Computed values

## Ti4Mo3Ir [Pmmm]
DFT-LDA results
average DOS within approximately ±0.2 eV of the Fermi level: 1.132 states/eV per atom

## KRbLi2ZrTe4 [P2]
DFT (PBEsol) results
ΔH$_{f}$: -0.98 eV atom⁻¹